Calculated properties

formula; space group; case; theory; remark; result
Zr6SiSb2; P-62m; (10-10) surface, 13.0 Å film; r2SCAN+SOC; doubtful: it includes the strain energy of another functional's geometry; surface energy 1.54 J/m²
Hf6ZrN7; #12; neutral H interstitial (H_i), 42-atom cell; AM05; -; density of states within about 0.4 eV of the Fermi level 0.300 states/eV per atom
MoAl2(001) slab; #63; 5.5 Å film; HSE06; doubtful: it includes the strain energy of another functional's geometry; surface energy 2.49 J/m²
HfTa2Mn3; P4/mmm; (110) surface, 8.6 Å film; HSE06; -; calculated band gap 0.00 eV
Ca2LaInSe2S2; P2/m; -; MACE-MPA-0+D3(BJ) (machine-learned potential); -; bulk modulus 40 GPa
Pt8Sb; #139; neutral Sb antisite on the Pt site (SbPt) (next to 11 Pt and 1 Sb), 27-atom cell; MS1; -; density of states within about 0.4 eV of the Fermi level 0.794 states/eV per atom
W8Ru(110) slab; #139; 13.3 Å film; r2SCAN; -; calculated band gap 0.00 eV
Hf4ZnInC2; P-6m2; Ge substituting for In, 1 in 4; r2SCAN+SOC; doubtful: it includes the strain energy of another functional's geometry; substitution energy -0.14 eV
Nb2WAlC2; P63mc; neutral C vacancy (next to 3 Nb and 3 W), 48-atom cell, from the pure elements; PET-OMAD-S (machine-learned potential); -; formation energy 0.50 eV
Cs2Rb2Na4Se3S; I4mm; -; MACE-MPA-0 (machine-learned potential); -; "transverse speed of sound in a polycrystal 1.758 km/s; elastic Debye temperature 183.1 K"
BaIrRhP2; #119; neutral Ir vacancy defect (VIr), 25-atom cell; r2SCAN+SOC; -; density of states within about 0.4 eV of the Fermi level 0.515 states/eV per atom
LiNbO2; #194; substitutional Se on the Li site (SeLi), 1 in 8; r2SCAN; -; "mean distance from the doped site to its 6 nearest neighbours 2.600 Å; change in volume per atom 19.13 %"
Pt2In3; #164; substitutional Zn on the In site (ZnIn) (11-fold site), 1 in 18; r2SCAN; -; "lattice constant a 4.549 Å; lattice constant c 5.557 Å; mean distance from the doped site to its 11 nearest neighbours 2.964 Å; change in volume per atom -1.003 %"
Nb2WCrC2; P4mm; neutral Nb-on-W antisite, 24-atom cell; HISS+SOC; -; density of states within about 0.4 eV of the Fermi level 0.362 states/eV per atom
YGa3Al2; P-3m1; (11-20) surface, 9.0 Å film; HSE06; -; work function 3.87 eV
AlSiP3(100) slab; #62; 5.9 Å film; HSE06; doubtful: the cells may differ in a second way, such as a distortion that only some of them made, so their differences needn't come from the stated change; ionization energy 5.62 eV
antifluorite Li2O; -; substitutional Ru on the Li site (RuLi), 1 in 32; LDA; -; "net spin moment of the cell 3 μB; largest spin moment on one atom 1.971 μB"
Ir2ZnAl; #225; -; PET-OMat-S (machine-learned potential); -; formation energy -0.58 eV per atom
Pt2Si; #157; substitutional Sn on the Pt site (SnPt) (11-fold site), 1 in 18; PBEsol; doubtful: the cell's symmetry or starting geometry may have kept it from a lower structure; substitution energy 1.71 eV
SrCu2O3; Cmmm; N substituting for O (3-fold site), 1 in 18; SCAN+rVV10; doubtful: it includes the strain energy of another functional's geometry; substitution energy 3.67 eV
PtAu3; #47; -; HSE06; -; calculated band gap 0.00 eV
In2GaPSb2; #156; -; HSE06; -; calculated gap between filled and empty levels 0.064 eV
BZrN2Cl; #119; -; PET-MAD-S 1.6 (machine-learned potential); -; "elastic constant C44 17.85 GPa; Poisson's ratio (Hill average) 0.391; longitudinal speed of sound in a polycrystal 6.945 km/s; transverse speed of sound in a polycrystal 2.941 km/s; elastic Debye temperature 412.3 K"
TaW4Mo; #11; substitutional Ti on the Ta site (TiTa), 1 in 4; r2SCAN-L; -; density of states within about 0.4 eV of the Fermi level 0.429 states/eV per atom
Ti2Co3NiSi4; #21; -; HSE06; -; volume 12.4 Å³ per atom
SrAl2Te4; #66; neutral Al vacancy defect (VAl), 28-atom cell; HSE06; doubtful; "calculated widest gap near the Fermi level 0.467 eV; net spin moment of the cell 0.000 μB; largest spin moment on one atom 0.000 μB"
Cu3Zn; Pm-3m; (111) surface, 8.4 Å film; MVS; -; work function 4.80 eV
Ti5AlSb2; I4/mcm; (101) surface, 11.5 Å film; vdW-DF-cx; -; density of states within about 0.2 eV of the Fermi level 1.155 states/eV per atom
Te; #221; Sb substitutional (SbTe), 1 in 64; r2SCAN; -; density of states within about 0.4 eV of the Fermi level 0.573 states/eV per atom
LuSc3C3; #9; -; HSE06; -; electron effective mass 0.25 electron masses
Y2NiZn7; #115; neutral Zn vacancy defect (VZn) (site 4 of 5), 30-atom cell; HSE06; -; density of states within about 0.4 eV of the Fermi level 0.476 states/eV per atom
Mg3Y2Sc(110) slab; #123; 10.4 Å film; PBEsol; -; surface energy 1.07 J/m²